{"formula": "rearranged form of amorphous SiO2 with free OH, then modified (added HF: 5.5 per nm²)", "case": "recoil ejection of H from the surface, kick along the outward normal to the H atom and not to its ligands, which has 1 H-F bond to the surface or its ligands and lies 2.42 Å below the highest atom, 1.45 nm² cell at 0 K", "xc": "HSE06 on r²SCAN geometries", "remark": "not checked against measurements; a learned potential made the glass", "unrelaxed removal energy of neutral H (all atoms fixed) [eV]": 6.15}
{"formula": "cubic Nb", "sg": "Im-3m", "case": "Sb impurity", "xc": "r2SCAN meta-GGA", "remark": "this method missed its lab check on differences between solutes", "equilibrium activation enthalpy of vacancy-assisted diffusion, with its most stable site as the zero of energy [eV]": 3.17}
{"formula": "cubic titanium nitride TiN", "sg": "Fm-3m", "case": "randomly distributed substitutional S on N sites, 2.9 defects per 100 lattice sites, i.e. 6% of the N sublattice", "xc": "LDA on PBEsol geometries", "electronic density of states at the Fermi energy, N(E_F) [states/(eV atom)]": 0.41}
{"formula": "bilayer of GaSe-type Ga2SeTe (Se-Ga-Ga-Te from the bottom) on ZrSe2 with its upper layer shifted 5/12 of the cell's long diagonal from AbC CaaC stacking", "case": "site letters ordered from the bottom, upper-case letters for anions, strained to a shared in-plane lattice, AbC AbbA configuration at 1/3", "xc": "r²SCAN+rVV10", "remark": "not checked against measurements", "energy relative to AbC AbbA stacking [meV per unit cell]": 12.14, "interlayer spacing d (between the facing atomic planes) [Å]": 3.215, "potential step ΔV (upper minus lower vacuum) [mV]": 389.4}
{"formula": "loss of H⁺ from [Mn(HSO4)(H2O)5]⁺ to give [Mn(SO4)(H2O)5] in water", "case": "ligand, in any protonation state: sulfate", "xc": "ωB97M-V/SMD//B3LYP-D4 with 12 explicit outer waters", "remark": "this method missed its lab check; the method's mean absolute error on like measurements is 1.6 log units", "negative base-10 logarithm of the acid dissociation constant at 25 °C": 0.0, "standard Gibbs energy of reaction (Δ_rG°) at 25 °C [kJ mol⁻¹]": 0.1}
{"formula": "the aqueous cleavage of the Si-H bond of SiH2(GeH3)-H (a cluster model of SiGe) by acid hydrolysis with H3O⁺", "case": "3 further explicit waters, etchant at 1 mol/L, direct path with no adduct", "xc": "PBE0-D3(BJ)/SMD//B3LYP-D4", "remark": "this method missed its lab check; probably too high, as the hydronium must stay beside the bond", "ΔG_RC relative to isolated reactants (T = 25 °C) [kJ mol⁻¹]": 30.2, "Gibbs free energy of activation for Si–O bond formation, Si–H bond cleavage and 3 H transfers at 25 °C relative to the separated reactants [kJ mol⁻¹]": 126.0, "ΔG_PC relative to isolated reactants (T = 25 °C) [kJ mol⁻¹]": -7.2}
{"formula": "hydroxylated m-ZrO2(001) (7.5 bridging OH nm⁻²)", "case": "reaction O-Hf(C5H5)(NMe2)2* + H2O → O-Hf(C5H5)(NMe2)(OH)* + HNMe2 (co-reactant's ligand exchange; following O-H* + HfCp(NMe2)3 → O-Hf(C5H5)(NMe2)2* + HNMe2; the grafted Hf is bonded to two O and one OH of the surface), cell cross-section 1.07 nm² parallel to the surface", "xc": "ωB97M-V//r²SCAN+rVV10", "remark": "not checked against measurements", "adsorption energy before reaction, E(adsorbed) − E(separated) [eV]": -0.94, "reaction energy with both reactants and products at infinite separation [eV]": -0.42, "overall reaction energy at the best site found, separated reactants to separated products [eV]": -1.03, "E_rxn with the gaseous product still adsorbed, relative to the separated reactants [eV]": -0.61, "desorption energy of the gaseous product [eV]": 0.19}
{"formula": "a-GaZnO (Ga:Zn = 1:2)", "case": "Zn atom (bonded to 4 O at 1.85 to 2.08 Å), non-defective cell, melt-quench realization 3", "xc": "r2SCAN meta-GGA", "remark": "such values missed their lab check; a learned potential made the glass; the sign means little, as η is near 1", "electric quadrupole interaction constant C_Q(⁶⁷Zn) [MHz]": 26.5, "quadrupolar asymmetry parameter η_Q": 0.90}
{"formula": "H-terminated Ge(001)-(2×1)", "case": "reaction SnCl2(g) + H* → SnHCl2* (insertion in a surface bond) at a surface Sn atom next to Ge, cell cross-section 2.56 nm² parallel to the surface", "xc": "transition-state theory on HSE06-D3(BJ)//r²SCAN+rVV10 with a CCSD(T) cluster correction", "remark": "not checked against measurements", "log10 of the gas-surface reaction rate in s⁻¹ per free site at a reactant gas pressure of 1 Torr and 300 °C": -3.4, "log10 of the gas-surface reaction rate in s⁻¹ per free site at a reactant gas pressure of 1 Torr and 400 °C": -2.7, "log10 of the gas-surface reaction rate in s⁻¹ per free site at a reactant gas pressure of 1 Torr and 500 °C": -2.1, "log10 k (s⁻¹) for barrier crossing from the adsorbed state, 300 °C": 1.3, "log10 k (s⁻¹) for barrier crossing from the adsorbed state, 400 °C": 3.0, "log10 k (s⁻¹) for barrier crossing from the adsorbed state, 500 °C": 4.3}
{"formula": "rutile TiO2", "sg": "P42/mnm", "case": "Fe on Ti's site, net spin 4 μB at charge 0 and 5 μB at charge -1", "xc": "HISS", "remark": "a lower electronic state was found; depends on the cell's size; such barriers missed their lab check, and real ones can be far lower", "electron capture barrier E_b (classical, CCD, initial charge state q = 0) [eV]": 0.60, "Marcus barrier for electron capture in charge state 0 [eV]": 0.91}
{"formula": "a-GaZnO (Ga:Zn = 1:1)", "case": "O atom (bonded to 2 Ga and 1 Zn; 2.34 Å from the defect) at an O vacancy (charge 0; the missing O was bonded to 1 Ga and 3 Zn; nearest metals Zn at 1.4 Å, Zn at 1.8 Å, Zn at 2.1 Å, Ga at 2.2 Å and Ga at 3.5 Å)", "xc": "LAK on r²SCAN geometries", "remark": "such values missed their lab check; a learned potential made the glass", "C_Q(¹⁷O) [MHz]": 4.40}
{"formula": "hexagonal La2O3", "sg": "P-3m1", "case": "complex formed by substitutional fluorine on the oxygen site and a missing oxygen atom, most stable geometry for each charge state", "xc": "HSE06 hybrid DFT", "remark": "the supercell may bias an open shell's anisotropy; not checked against measurements", "lowest principal value of the elastic dipole tensor for q = -1, E_F = E_VBM (positive = expansive) [eV]": 3.3, "intermediate principal value of the elastic dipole tensor (positive = expansive) for charge state -1, Fermi level at the VBM [eV]": 6.4, "maximum eigenvalue of the elastic dipole tensor P_ij for q = -1 and E_F = E_VBM (positive = expansive) [eV]": 9.6}
{"formula": "In-Ga-Zn oxide (amorphous, 3:1:1 metal atomic ratio)", "case": "O atom (bonded to 1 In and 2 Ga; 3.79 Å from the defect) at interstitial H (charge +1; as a hydroxyl; nearest metals Zn at 2.3 Å, Zn at 2.5 Å, In at 2.6 Å, In at 2.8 Å and In at 2.8 Å)", "xc": "LAK on r²SCAN geometries", "remark": "such values missed their lab check; a learned potential made the glass; includes a lasting rearrangement of the glass", "C_Q(¹⁷O) [MHz]": 5.10}
{"formula": "freestanding (010)-oriented antipolar Pbca Hf0.5Zr0.5O2 thin film with a thickness of 6 cation layers", "case": "indexing cell 10.0 × 5.2 × 5.1 Å, alternate-plane Hf/Zr order, substitution per face: 2 × (2 F for one O) per 51 Å²", "xc": "one-shot HSE06 on r²SCAN+rVV10 orbitals and geometries", "remark": "not checked against measurements; the k-mesh can miss a band edge", "electron affinity χ referenced to the bulk CBM on the side with the higher vacuum level [eV]": 3.46, "E_ea relative to the bulk conduction-band edge (face with the lower vacuum energy) [eV]": 3.29}
{"formula": "w-AlN", "case": "complex formed by substitutional magnesium on the aluminum site and an interstitial hydrogen atom, charge -1, spin 1/2, about Cs symmetry, nucleus: Al with 4 N at 1.87 to 1.90 Å, 4.0 Å from the atom with the most spin", "xc": "DD-PBE0 on HSE06 geometries", "remark": "this charge is never the stable one; the isotropic part lacks core polarization", "²⁷Al Fermi contact coupling A_iso [MHz]": 26.8, "axial part b of the aluminum-27 hyperfine interaction (A∥ = A_iso + 2b) [MHz]": 2.31}
{"formula": "3C-SiC (space group F-43m) doped with 3.0×10²¹ cm⁻³ Cd occupying 6.25% of the Si sites", "case": "non-SOC calculation, ordered array of neutral impurities, host at its undoped r2SCAN lattice constants", "xc": "TASK on r²SCAN geometries", "remark": "not checked against measurements; its carriers are neither clearly free nor bound; the valence band edge is ill-defined", "calculated average energy of the next-to-lowest minority-spin dopant-induced band in the gap, from the valence band edge [eV]": 0.68, "calculated minimum of the second-lowest minority-spin dopant-induced band in the gap relative to the valence band maximum [eV]": 0.49, "calculated top of the second-lowest minority-spin impurity band in the band gap, measured from the valence-band maximum [eV]": 0.89, "occupation of the second-lowest minority-spin in-gap impurity band [%]": 5, "fraction on Cd of the second-lowest minority-spin impurity band in the band gap [%]": 18, "percentage of the second-lowest-energy minority-spin dopant-induced gap band residing on atoms next to cadmium [%]": 40}